Simulation summary

rev-vdW-DF2 run on a bilayer of α-In2Se3 (fourfold side down) on α-In2Se3 (fourfold side up) in AcBbA AbBcA stacking, under a vertical pressure of 8 GPa, sites lettered from the bottom, anions in capitals (remark: not checked against measurements; a layer's own planes slip at some shifts, so it may keep its form only by symmetry; the stacking is a saddle in r2SCAN+rVV10 once the layers' own planes may shear; sensitive to the choice of valence shells) finished: energy (enthalpy) relative to AcBbA BcCaB stacking = 650.09 meV per unit cell, interlayer distance between facing atomic planes = 3.154 Å